Calculated properties

Compound	Space group	System	Method	Remark	E_f [eV/atom]	measured
NbW3Pt2Al6	R3m	-	r2SCAN meta-GGA	-	-0.46	-
RbICl	Cmcm	-	DFT (PBEsol)	-	-1.32	-
Mo3S2Se4	Cm	-	r2SCAN+D3(BJ)	-	-0.85	-
Cs3ClBr2	P-3m1	-	r2SCAN+SOC	doubtful: it includes the strain energy of another functional's geometry	-2.16	-
Si5CGe4	I-4	-	WC	doubtful: it includes the strain energy of another functional's geometry	0.08	-
AgBGeO4	I-4	-	MACE-MPA-0+D3(BJ) (machine-learned potential)	-	-1.70	-
TaCoNiSi3	R3m	-	DFT (PBEsol)	-	-0.51	-
Sr3GeO	Pnma	-	DFT (PBEsol)	-	-1.49	-
CaMgCu	P4/nmm	-	PET-OMat-S (machine-learned potential)	-	-0.11	-
Sc2ZrN2	R-3m	-	DFT (PBEsol)	-	-1.66	-
Hf2SnS4Se2	Cm	-	DFT-LDA	doubtful: it includes the strain energy of another functional's geometry	-1.22	-
NbPt6Ni2	C2/m	-	DFT (PBEsol)	-	-0.34	-
La2YNi2B2N3	I4/mmm	-	r2SCAN meta-GGA	-	-1.19	-
calcium metagermanate wollastonite	P-1	-	revTPSS	doubtful: it includes the strain energy of another functional's geometry	-2.28	formation enthalpy -1285.3 kJ/mol (triclinic, 298 K)
Ca2LaGa6	P6/mmm	-	WC	doubtful: it includes the strain energy of another functional's geometry	-0.59	-
Co2CrS4	P-42m	-	rVV10	-	-0.57	-
MgPdO3	R-3	-	TM	-	-1.46	-
Ba2La6Te3S5	Imm2	-	SevenNet-l3i5 (machine-learned potential)	-	-1.83	-
Mg4AsSe2I	I-4	-	HSE06 hybrid DFT	-	-1.10	-
Mg4Cd2Y3Ag3	Imm2	-	DFT (PBEsol)	-	-0.24	-
Mn4ZnGaC2	P-6m2	-	r2SCAN meta-GGA	doubtful	-0.17	-
CrB-type yttrium monosilicide	-	-	DFT-LDA	doubtful: it includes the strain energy of another functional's geometry	-0.92	formation enthalpy -135 kJ/mol (298 K)
Ag2SiAs2	I-42d	-	r2SCAN+D3(BJ)-ATM	doubtful: it includes the strain energy of another functional's geometry	-0.01	-
PtPdV6Si4	Pm	-	r2SCAN meta-GGA	-	-0.45	-
Al3Ga5P2Sb6	Pm	-	r2SCAN meta-GGA	-	-0.26	-
CdGeBr4	C2/m	two-dimensional (2D) nanosheet, 1L nanosheet	HSE06 hybrid DFT	doubtful: it includes the strain energy of another functional's geometry	-0.83	-
Rh5In6	Immm	-	DFT-LDA	doubtful: it includes the strain energy of another functional's geometry	-0.41	-
Ta5Rh4Pt	P4/mmm	-	AM05	doubtful: it includes the strain energy of another functional's geometry	-0.51	-
RbSnTe2S	P-1	-	PET-MAD-S 1.6 (machine-learned potential)	-	-0.71	-
Mg8SiGe3O16	Pm	-	SevenNet-0 (machine-learned potential)	-	-2.48	-
NbGe	P2_13	-	DFT-LDA	doubtful: it includes the strain energy of another functional's geometry	-0.42	-
La3Pt3Ni	Imm2	-	HSE06 hybrid DFT	doubtful: it includes the strain energy of another functional's geometry	-1.04	-